Simulation summary

Q: What does DD-r²SCANH give for Si3O3N2 in Cmc21?
A: The theoretical VBM–CBM gap is 8.35 eV.

Task: estimate the r²SCAN+rVV10 result for NaTiW5Si12N24 in Pmm2.
Answer: cell volume per atom 11.2 Å³/atom

Q: What does r2SCAN give for Ni2Pt in I4/mmm?
A: The density is 14.07 g/cm³, the signed distance to the hull of all other phases (positive above) is 47 meV per atom, the cohesive energy per atom is 5.05 eV per atom and the N(EF) is 1.03 per eV per atom.

Q: What does r2SCAN give for ordered TiGe0.25Si0.75 in P21/m?
A: The density is 4.81 g/cm³, the signed distance to the hull of all other phases (positive above) is 14 meV per atom, the cohesive energy per atom is 5.33 eV per atom and the N(EF) is 0.23 per eV per atom.

Q: What does r2SCAN give for CaLaAl in P63/mmc?
A: The cell volume per atom is 30.2 Å³/atom.

Q: What does r²SCAN+rVV10 give for ordered AgInTe1.5Se0.5 in C2?
A: The enthalpy of formation is -0.36 eV per atom.

Q: What does RPA, on RPBE's structures give for the (001) surface of LiAu7 in I4/mmm (sites: 1)?
A: The E_ads(H) from the RPA is 0.05 eV, the E_ads(O) from the RPA is 2.57 eV and the hydrogen adsorption energy minus oxygen adsorption energy within the random-phase approximation (RPA) is -2.52 eV.

Q: What does r2SCAN give for the (112) surface of ScIn2GaO6 in Pna21?
A: The surface formation energy is 1.32 J/m2.

Q: What does r2SCAN give for Sc3Hf9AsTe23 in P31m?
A: The cell volume per atom is 31.4 Å³/atom.

Q: What does r2SCAN give for Zr3Ni2Zn in Fd-3m?
A: The enthalpy of formation is -0.29 eV per atom.

Task: estimate the r2SCAN result for the (100) surface of Cs2CaSiO4 in I-4.
Answer: valence band maximum below the vacuum level 4.46 eV

Task: estimate the r2SCAN result for the (130) surface of LuNiIn2 in Cmcm.
Answer: r2SCAN molecular adsorption energy of CH4 -0.23 eV